DFT results

With HSE06 at r2SCAN's lattice, we obtain for the Ge–Al complex (Ge(Si)–Al(Si)) in low quartz (silica) (charge -1, C1 symmetry) a ⟨d(Al–O)⟩ over 4 O neighbors of the defect Al of 1.731 Å.